Simulation summary

Bi on W's site in amorphous WSi2, mean over sites by RPBE on r2SCAN geometries (remark: not checked against measurements; a learned potential made the glass; some hops don't start from their lowest state; other atoms move most in some hops; some hops end in hardly any well; sites were chosen for an easy hop of the host's atom) => migration energy for exchange with a neighbouring W vacancy 0.67 eV
Hf_W in a-W36Si14N50, mean over sites by r²SCAN (remark: not checked against measurements; a learned potential made the glass; sites were chosen for an easy hop of the host's atom) => migration energy for exchange with a neighbouring W vacancy 1.36 eV
Ti on W's site in amorphous W50Si20N30, mean over sites by RPBE on r2SCAN geometries (remark: not checked against measurements; a learned potential made the glass; some hops don't start from their lowest state; some hops end in hardly any well; sites were chosen for an easy hop of the host's atom) => migration energy for exchange with a neighbouring W vacancy 0.92 eV
In_W in a-W39Si23N38, mean over sites by PBEsol on r2SCAN geometries (remark: not checked against measurements; a learned potential made the glass; only 2 sites gave a value; sites were chosen for an easy hop of the host's atom) => migration energy for exchange with a neighbouring W vacancy 1.22 eV
Zr_W in a-W64B20N16, mean over sites by RPBE on r2SCAN geometries (remark: not checked against measurements; a learned potential made the glass; other atoms move most in some hops; some hops end in hardly any well; sites were chosen for an easy hop of the host's atom) => migration energy for exchange with a neighbouring W vacancy 0.47 eV